DFT results

Q: What does MACE-MPA-0 (machine-learned potential) give for MnCoGe (P6$_3$/mmc)?
A: The atomic volume is 12.6 A^3/atom.